At the r2SCAN meta-GGA level, SrAu$_{10}$In (Pmmm) shows an average volume per atom of 21.0 Å³/atom.
At the r2SCAN+rVV10 level, FrS$_{3}$ (P$\bar{1}$) shows an average volume per atom of 31.4 Å³/atom.
At the r2SCAN meta-GGA level, La$_{2}$Pd$_{2}$SiP (P$\bar{6}$m2) shows an average atomic basin volume of lanthanum from Bader analysis of 21.5 Å3, an average atomic basin volume of palladium from Bader analysis of 22.1 Å3, an average atomic basin volume of silicon from Bader analysis of 21.7 Å3 and an average atomic basin volume of phosphorus from Bader analysis of 22.3 Å3.
At the r2SCAN meta-GGA level, Na$_{3}$Y$_{2}$PuO$_{6}$ (C2/m) shows a density of states effective mass for electrons of 20 m_e, a N$_{c}$ at 300 K of 2.3e+21 per cm³, an energy of the next same-spin conduction band above the lowest conduction band of 0.21 eV, a density-of-states mass m$_{d}$* for holes of 24 m_e, an effective valence band density of states (300 K) of 2.9e+21 per cm³ and an energy separation to the next valence band of the same spin of 0.08 eV.
At the r2SCAN+rVV10 level, LiAuCl4 (C2/c) shows a density-of-states mass m$_{d}$* for holes of 3.5 m_e, an effective valence band density of states (300 K) of 1.7e+20 per cm³ and an energy separation between the two highest valence bands of 0.00 eV.
According to r2SCAN meta-GGA, CrFe$_{5}$Al$_{6}$ (Cmmm) has an average net Bader charge per Cr atom of -0.26 e, an average net Bader charge per Fe atom of -0.99 e and an average net Bader charge per Al atom of 0.86 e.
At the r2SCAN+rVV10 level, Al$_{2}$Te$_{3}$ (aluminum telluride) (Cc) shows an effective mass of holes at 8° to the ab-plane normal of 0.30 m_e, a m$_{h}$* (∥ b) of 2.0 m_e and a hole effective mass at 8° from the a axis of 3.8 m_e.
According to r2SCAN+rVV10, Cs$_{2}$BeS$_{2}$ (P2$_{1}$/c) has an E$_{hull}$ of 0.0 meV/atom, an atomisation energy per atom of 3.69 eV per atom and a mass density of 3.52 g cm⁻³.
According to r2SCAN meta-GGA, RbK2HgF6 (P21/c, monoclinic) has a density of states effective mass for electrons of 24 m_e, a N$_{c}$ at 300 K of 3e+21 per cm³, an energy of the next same-spin conduction band above the lowest conduction band of 0.00 eV, a density-of-states mass m$_{d}$* for holes of 19 m_e, an effective valence band density of states (300 K) of 2.1e+21 per cm³ and an energy separation to the next valence band of the same spin of 0.00 eV.
According to r2SCAN meta-GGA, NbNiB3 (Cmcm) has a saturation magnetization of 0.049 T and a spin polarization of the density of states at the Fermi level of -50 %.
At the r2SCAN+rVV10 level, NdYb3S6 (P21/m) shows an average volume per atom of 22.7 Å³/atom.
According to r2SCAN meta-GGA, Pd$_{2}$TeO$_{6}$ (P4$_{2}$/mnm) has a first-neighbor distance r(Te–O) of 1.99 Å and a first-neighbor distance r(Pd–O) of 2.03 Å.